G0W0 with the Wannier-Mott model (from r2SCAN) predicts that cinnabar (HgS) [P3221] (remark: with the binding by the Wannier-Mott model) has a calculated G0W0+BSE optical gap of 2.28 eV and a lowest direct exciton energy (G0W0+BSE) of 2.31 eV. Measurements on it find a band gap of 2.0 eV (red form).
RPBE gives a (11-21)-oriented surface of C40 HfSn2 a RPBE E_ads(H2O, molecular) of -0.63 eV.